Computed values

Si-II / PET-OMat-S (machine-learned potential) / lowest Γ-point phonon frequency excluding acoustic modes (imaginary reported as negative) 121.0 cm^-1
Cu2InGaO4 (space group P-3m1, No. 164) / GGA-PBE / lowest Γ-point phonon frequency excluding acoustic modes (imaginary reported as negative) 47.37 cm^-1
K2PdC2 (space group P-3m1), -2.25% biaxial strain in the (10-10) plane, other dimensions held / GGA-PBEsol / lowest Γ-point phonon frequency excluding acoustic modes (imaginary reported as negative) 55.08 cm^-1
LiPd2Cd (space group Fm-3m, No. 225) / GGA-PBEsol / lowest Γ-point phonon frequency excluding acoustic modes (imaginary reported as negative) 130.2 cm^-1